Simulation summary

Task: estimate the DFT-r2SCAN result for a Zn atom (bonded to 4 O; 3.49 Å from the defect) at interstitial H (charge -1; as H on metal; nearest metals Ga at 1.5 Å, Ga at 2.3 Å, Zn at 2.5 Å, Zn at 3.0 Å and Ga at 3.1 Å) in amorphous 1:1:4 indium-gallium-zinc oxide (remark: such values missed their lab check; a learned potential made the glass; usually not the lowest form at this charge).
Answer: quadrupole coupling C_Q of ⁶⁷Zn 24.1 MHz and field-gradient asymmetry η 0.72

Task: estimate the r2SCAN+rVV10 result for Ca-doped, O-deficient tetragonal Hf0.5Zr0.5O2 (P42/nmc) with Ca on 3.12% of cation sites and compensating vacancies on 1.56% of O sites (clamped to the polar phase's (111) plane at -1% biaxial strain, in its own lowest orientation, one quasi-random Zr16Hf15CaO63 cell) (remark: the tetragonal cell is distorted, and is tetragonal only on average).
Answer: effective coordination number of Ca 6.5, mean bond length of Ca 2.324 Å, effective coordination number of Hf 6.6, mean bond length of Hf 2.126 Å, effective coordination number of Zr 6.7 and mean bond length of Zr 2.150 Å

Q: What does optB86b-vdW give for a bilayer of α-In2Se3-type Ga2S3 (fourfold side down) on α-In2Se3-type Ga2S3 (fourfold side up) sliding from AcBbA BcCaB to AcBbA CaAbC stacking (sites lettered from the bottom, anions in capitals) (remark: not checked against measurements)?
A: The lattice constant (fixed at the lone layer's) is 3.610 Å, the change in the electrostatic potential step (vacuum above minus below) is 23.0 mV, the switchable 2D polarization (half the magnitude of the change in the vertical dipole per area) is 0.102 pC/m, the 2D elastic constant C11 of one layer is 103.8 N/m and the 2D elastic constant C12 of one layer is 41.6 N/m.

Q: What does rev-vdW-DF2 give for solid Cu(C9H13N2)2 (C9H13N2 has SMILES C(=C1CCC[N-]1)C1=NCCC1) (molecular crystal, space group C2/c, 4 formula units per primitive cell)?
A: The density is 1.416 g/cm³ and the lattice constant along the unique axis is 9.863 Å.

Q: What does r2SCAN-D4//ωB97X-D3(BJ) give for gaseous AlH2(nPr) (name: dihydrido(propyl)aluminium) (remark: not checked against measurements)?
A: The adiabatic electron affinity is 0.43 eV and the anion vertical detachment energy is 1.06 eV.

Task: estimate the r2SCAN on r2SCAN+rVV10 geometries result for an O atom (in Cl2HOZr; bonded to H and Zr, and to In of the surface) of the adsorbed product of the step O-ZrCl3* + H2O → O-ZrCl2(OH)* + HCl (earlier: ZrCl4 binds at O-H and loses Cl as HCl) on amorphous InGaZnO4 with 6.9 OH per nm² (coverage 0.86 per nm²) (remark: one small patch, and a learned potential made the glass; the surface is metastable, as it has a lower form; the product may have lower forms).
Answer: Bader charge of O (ground state) -1.33 e, Bader charge of O (with the core hole, counting its charge) -0.82 e and adsorbate's gain of Bader electrons with the core hole (which overstates the charge transfer) 0.23

Q: What does RPBE//r2SCAN+rVV10 give for the reaction O-SiMe2(NMe2)* + H2O2 → O-SiMe(NMe2)(OMe)* + H2O (oxidant's insertion; following O-H* + SiMe2(NMe2)2 → O-SiMe2(NMe2)* + HNMe2; the grafted Si is bonded to one O of the surface) on α-cristobalite SiO2(101) with 4.9 single silanols per nm² (1.63 nm² cell) (remark: not checked against measurements)?
A: The adsorption energy before reaction (negative if bound) is -0.18 eV, the reaction energy (from the separated reactants to the separated products) is -3.19 eV, the reaction energy (from the separated reactants to the separated products, at the best site found) is -3.31 eV, the reaction energy (from the separated reactants to the adsorbed products, before desorption) is -3.59 eV and the desorption energy of the gaseous product is 0.40 eV.

Q: What does r2SCAN ΔSCF on r2SCAN+rVV10 geometries give for an O atom (in C5CrO5; bonded to C; one of 5 alike) of reacted Cr(CO)6 (split into C5CrO5 (on Cu) and CO (on Cu)) on clean (111) surface of copper (coverage 1.14 per nm²) (remark: its lab check passed, but had no case like this; other products may be lower)?
A: The core-level O 1s binding energy (from the Fermi level, calibrated to one measured line) is 532.19 eV.

Q: What does HSE06 on r2SCAN geometries (VASP) give for zirconium occupying the silicon site at a single Shockley fault with (3,1) stacking on the (0001) plane of hexagonal carborundum (space group P6_3mc) (4H polytype, Zhdanov numbers counted towards the Si face, charge 0) (remark: not checked against measurements)?
A: The segregation energy (on the site nearest the fault plane, negative if bound, from the bulk's cubic site) is 0.233 eV and the segregation energy (on the lowest site near the fault, negative if bound, from the bulk's cubic site) is -0.011 eV.

Q: What does r2SCAN on r2SCAN+rVV10 geometries give for a C atom (bonded to O and Mo, and to O of the surface) of intact adsorbed Mo(CO)6 on (111) surface of iridium with 25% of its fcc hollows occupied by oxygen in a 2×2 superstructure (coverage 0.98 per nm²) (remark: partly dissociated, with a bond stretched by over 18%; at best metastable, as a reacted form is lower; a bond of the surface opens)?
A: The Bader charge of C (ground state) is 1.58 e, the Bader charge of C (with the core hole, counting its charge) is 0.57 e and the adsorbate's gain of Bader electrons with the core hole (which overstates the charge transfer) is 1.41.

Task: estimate the scalar-relativistic CCSD(T) result for an isolated neutral H–Sn atom pair (lowest electronic state found, relative to the separate atoms) (remark: not checked against measurements).
Answer: interaction energy (1.2 Å apart) 1.637 eV, interaction energy (1.3 Å apart) -0.227 eV and interaction energy (1.4 Å apart) -1.400 eV

Task: estimate the r2SCAN + Landauer transport result for the Σ33 (714)[11-2] symmetric tilt grain boundary in bcc Nb (remark: this method missed its lab check).
Answer: specific resistance 0.596 fΩ m², mean electron reflection probability 53.0 % and Landauer conductance per area 0.8890 ×10¹⁵ S/m²

Q: What does ωB97M(2)//PBE0-D3(BJ) give for the gas-phase reaction BH2F → BHF + H (remark: not checked against measurements)?
A: The reaction enthalpy at 298 K is 438.6 kJ/mol.

Q: What does DFT-r2SCAN give for an O atom (bonded to 1 In and 3 Zn; 2.92 Å from the defect) at an O vacancy holding one H (charge +1; as H on metal; the missing O was bonded to 1 In, 1 Ga and 2 Zn; nearest metals Ga at 1.8 Å, Zn at 2.0 Å, Zn at 2.4 Å, In at 2.6 Å and Zn at 3.5 Å) in amorphous 2:1:3 indium-gallium-zinc oxide (remark: such values missed their lab check; a learned potential made the glass)?
A: The quadrupole coupling C_Q of ¹⁷O is -1.86 MHz and the field-gradient asymmetry η is 0.49.

Q: What does RPBE//rev-vdW-DF2 give for the reaction Ni(cyclo[C(CHCH3)CHCHCHCH])* → Ni* + cyclo[C(CHCH3)CHCHCHCH]* on Ni/Si-terminated NiSi(111) (remark: this method puts whole depositions too far uphill)?
A: The reaction energy (each species adsorbed separately) is 0.53 eV.

Task: estimate the rev-vdW-DF2 result for chd adsorbed on Si-terminated C49-TiSi2(021) (axes a < c < b) (chd: 1,3-cyclohexadiene).
Answer: shortest bond from adsorbate C to surface Si 1.97 Å and longest C-C bond length within the adsorbate 1.55 Å

Q: What does LAK + a wind-force scattering model give for the migration of a substitutional Ru impurity atom into a neighboring V_W in cubic wolfram (space group Im-3m) (2.74 Å jump with fractional vector 0.5, 0.5, 0.5) (remark: the same calculation in r2SCAN missed its lab check; its sign is often wrong in transition metals)?
A: The electron-wind coefficient K, the wind's effective charge times the resistivity (negative if pushed along the electron flow) (current along the jump) is -413 μΩ cm.

Q: What does PBE0-D3(BJ)/SMD//B3LYP-D4 give for the aqueous cleavage of the Si-O bond of Si(OH)3-OH by NH3 (3 further explicit waters, etchant at 1 mol/L, associative path) (remark: this method missed its lab check)?
A: The Gibbs energy of the reactant complex relative to the separated reactants (25 °C) is 6.8 kJ/mol, the Gibbs energy of the first transition state relative to the separated reactants (Si-N forms, 25 °C) is 57.5 kJ/mol, the Gibbs energy of the first intermediate relative to the separated reactants (adduct, 25 °C) is 41.9 kJ/mol, the Gibbs energy of the second intermediate relative to the separated reactants (adduct, 25 °C) is 103.5 kJ/mol and the Gibbs energy of the product complex relative to the separated reactants (25 °C) is 45.4 kJ/mol.

Task: estimate the ωB97M-V/SMD//B3LYP-D4 with no outer waters result for the solution-phase equilibrium H3SiO4⁻ + [Pb(H2O)6]²⁺ ⇌ [Pb(H3SiO4)(H2O)3]⁺ + 3 H2O (solvent: water) (ligand, in any protonation state: silicate) (remark: this method missed its lab check; the method's mean absolute error on like measurements is 8.1 log units).
Answer: log10 of the binding constant at 25 °C 12.2 and standard Gibbs energy of reaction at 25 °C -69.9 kJ/mol

Q: What does detailed balance with unit sticking on optB88-vdW//rev-vdW-DF2 give for BH3 on the (321) surface of molybdenum (remark: the same calculation in rev-vdW-DF2 missed its lab check on binding energies)?
A: The log10 of the desorption rate constant in s⁻¹ (200 °C) is -11.7, the log10 of the desorption rate constant in s⁻¹ (300 °C) is -6.8 and the log10 of the desorption rate constant in s⁻¹ (400 °C) is -3.4.

Q: What does DFT-PBEsol give for the band of the Si-Cl stretch of Cl bonded to Si (one mode per cell) at the reacting site before the step H(g) + Cl* → HCl(g) (at a surface Si atom) on chlorine-terminated Si(001) 2×1 surface (2.4 nm² cell) (remark: not checked against measurements)?
A: The infrared intensity (per cell, field normal to the surface) is 11 km/mol.

Task: estimate the DFT-r2SCAN result for the Σ3 (112)[1-10] symmetric tilt grain boundary in CsCl-type RhAl (remark: not checked against measurements).
Answer: work of separation 3.93 J/m²

Q: What does r2SCAN-D4//ωB97X-D3(BJ) give for the gas-phase dissociative electron attachment e⁻ + MoFCl4 → MoFCl3⁻ + Cl (remark: not checked against measurements)?
A: The thermochemical threshold energy at 0 K is -0.03 eV.

Task: estimate the HSE06-D3(BJ)//r2SCAN+rVV10 result for the etch reaction ZnO(s) + 2 HCl(g) + en(g) → ZnCl2(en)(g) + H2O(g) (en = ethylenediamine) of ZnO (bulk) (space group P63mc) (remark: only r2SCAN+rVV10 has a lab check's verdict).
Answer: overall reaction energy per atom removed -1.71 eV